Computed values

DFT-r2SCAN run on Ti3Pd2Cu2As4 [Pm] finished: orbital-resolved DOS at EF for Ti 3d (eV⁻¹ per Ti atom) = 1.20, orbital-resolved DOS at EF for Pd 4d (eV⁻¹ per Pd atom) = 0.23, orbital-resolved DOS at EF for Cu 3d (eV⁻¹ per Cu atom) = 0.099, orbital-resolved DOS at EF for As 4s (eV⁻¹ per As atom) = 0.013, orbital-resolved DOS at EF for As 4p (eV⁻¹ per As atom) = 0.14